First-principles data

1. tolbachite (copper(II) chloride): r2SCAN+rVV10 one-dimensional rms displacement of Cu atoms at 298 K 0.139 Å, one-dimensional rms displacement of Cl atoms at 298 K 0.138 Å
2. MgSO4 (Pnma): r2SCAN meta-GGA one-dimensional rms displacement of Mg atoms at 298 K 0.088 Å, one-dimensional rms displacement of S atoms at 298 K 0.076 Å, one-dimensional rms displacement of O atoms at 298 K 0.097 Å
3. ZnNiPtO4 (Imma): r2SCAN+U one-dimensional rms displacement of Zn atoms at 298 K 0.076 Å, one-dimensional rms displacement of Ni atoms at 298 K 0.066 Å, one-dimensional rms displacement of Pt atoms at 298 K 0.052 Å, one-dimensional rms displacement of O atoms at 298 K 0.070 Å
4. Zr3Ti2Ga3 (P63/mcm): r2SCAN meta-GGA one-dimensional rms displacement of Zr atoms at 298 K 0.071 Å, one-dimensional rms displacement of Ti atoms at 298 K 0.074 Å, one-dimensional rms displacement of Ga atoms at 298 K 0.079 Å
5. Mn1 Se3 Zr1 (C2/m): r2SCAN meta-GGA one-dimensional rms displacement of Mn atoms at 298 K 0.134 Å, one-dimensional rms displacement of Zr atoms at 298 K 0.114 Å, one-dimensional rms displacement of Se atoms at 298 K 0.113 Å
6. Fe6 Ga6 Y1 (Immm): r2SCAN meta-GGA one-dimensional rms displacement of Y atoms at 298 K 0.077 Å, one-dimensional rms displacement of Fe atoms at 298 K 0.066 Å, one-dimensional rms displacement of Ga atoms at 298 K 0.081 Å
7. Ba3Mn2IrO9 (R-3m): r2SCAN+U one-dimensional rms displacement of Ba atoms at 298 K 0.086 Å, one-dimensional rms displacement of Mn atoms at 298 K 0.061 Å, one-dimensional rms displacement of Ir atoms at 298 K 0.062 Å, one-dimensional rms displacement of O atoms at 298 K 0.086 Å
8. LaAgOS (P4bm): r2SCAN meta-GGA one-dimensional rms displacement of Ag atoms at 298 K 0.156 Å, one-dimensional rms displacement of La atoms at 298 K 0.080 Å, one-dimensional rms displacement of O atoms at 298 K 0.087 Å, one-dimensional rms displacement of S atoms at 298 K 0.106 Å
9. B2 O6 Si1 Sr1 (R-3): r2SCAN meta-GGA one-dimensional rms displacement of Sr atoms at 298 K 0.082 Å, one-dimensional rms displacement of Si atoms at 298 K 0.061 Å, one-dimensional rms displacement of B atoms at 298 K 0.067 Å, one-dimensional rms displacement of O atoms at 298 K 0.076 Å
10. Ni3P (Cmcm): r2SCAN meta-GGA one-dimensional rms displacement of Ni atoms at 298 K 0.072 Å, one-dimensional rms displacement of P atoms at 298 K 0.067 Å
11. Ba2 H6 Ru1 (Fm-3m): r2SCAN meta-GGA one-dimensional rms displacement of Ba atoms at 298 K 0.101 Å, one-dimensional rms displacement of Ru atoms at 298 K 0.086 Å, one-dimensional rms displacement of H atoms at 298 K 0.164 Å
12. VBe12 (I4/mmm): r2SCAN meta-GGA one-dimensional rms displacement of V atoms at 298 K 0.055 Å, one-dimensional rms displacement of Be atoms at 298 K 0.074 Å
13. Ba2 Cu1 O8 Pt1 Y2 (Pnma): r2SCAN meta-GGA one-dimensional rms displacement of Ba atoms at 298 K 0.083 Å, one-dimensional rms displacement of Y atoms at 298 K 0.062 Å, one-dimensional rms displacement of Cu atoms at 298 K 0.069 Å, one-dimensional rms displacement of Pt atoms at 298 K 0.054 Å, one-dimensional rms displacement of O atoms at 298 K 0.086 Å
14. B4 Nd1 Rh4 (P4_2/nmc): r2SCAN meta-GGA one-dimensional rms displacement of Nd atoms at 298 K 0.066 Å, one-dimensional rms displacement of Rh atoms at 298 K 0.066 Å, one-dimensional rms displacement of B atoms at 298 K 0.081 Å
15. NiAs-type nickel bismuthide: r2SCAN meta-GGA one-dimensional rms displacement of Ni atoms at 298 K 0.096 Å, one-dimensional rms displacement of Bi atoms at 298 K 0.085 Å
16. kyanite (Al2SiO5): r2SCAN meta-GGA one-dimensional rms displacement of Al atoms at 298 K 0.057 Å, one-dimensional rms displacement of Si atoms at 298 K 0.050 Å, one-dimensional rms displacement of O atoms at 298 K 0.061 Å
17. Bi2 Cl1 Er1 O4 (P4/mmm): r2SCAN meta-GGA one-dimensional rms displacement of Er atoms at 298 K 0.075 Å, one-dimensional rms displacement of Bi atoms at 298 K 0.074 Å, one-dimensional rms displacement of O atoms at 298 K 0.083 Å, one-dimensional rms displacement of Cl atoms at 298 K 0.129 Å
18. Ni1 O3 V1 (P-1): r2SCAN+U one-dimensional rms displacement of Ni atoms at 298 K 0.064 Å, one-dimensional rms displacement of V atoms at 298 K 0.060 Å, one-dimensional rms displacement of O atoms at 298 K 0.070 Å
19. As1 F1 Hf1 O4 (C2/m): r2SCAN meta-GGA one-dimensional rms displacement of Hf atoms at 298 K 0.063 Å, one-dimensional rms displacement of As atoms at 298 K 0.061 Å, one-dimensional rms displacement of O atoms at 298 K 0.094 Å, one-dimensional rms displacement of F atoms at 298 K 0.102 Å
20. In1 Mg1 S4 Sc1 (Imma): r2SCAN meta-GGA one-dimensional rms displacement of Mg atoms at 298 K 0.109 Å, one-dimensional rms displacement of Sc atoms at 298 K 0.096 Å, one-dimensional rms displacement of In atoms at 298 K 0.093 Å, one-dimensional rms displacement of S atoms at 298 K 0.094 Å
21. tetragonal CsAuBr3 perovskite: r2SCAN+rVV10 one-dimensional rms displacement of Cs atoms at 298 K 0.188 Å, one-dimensional rms displacement of Au atoms at 298 K 0.127 Å, one-dimensional rms displacement of Br atoms at 298 K 0.168 Å
22. Fe1 In2 O6 Sc1 (R3): r2SCAN+U one-dimensional rms displacement of Fe atoms at 298 K 0.065 Å, one-dimensional rms displacement of Sc atoms at 298 K 0.065 Å, one-dimensional rms displacement of In atoms at 298 K 0.064 Å, one-dimensional rms displacement of O atoms at 298 K 0.074 Å
23. Cd3BeTe4 (I-42m): r2SCAN+rVV10 one-dimensional rms displacement of Cd atoms at 298 K 0.140 Å, one-dimensional rms displacement of Be atoms at 298 K 0.124 Å, one-dimensional rms displacement of Te atoms at 298 K 0.116 Å
24. B1 Rb1 S3 (P2_1/c): r2SCAN meta-GGA one-dimensional rms displacement of Rb atoms at 298 K 0.181 Å, one-dimensional rms displacement of B atoms at 298 K 0.121 Å, one-dimensional rms displacement of S atoms at 298 K 0.135 Å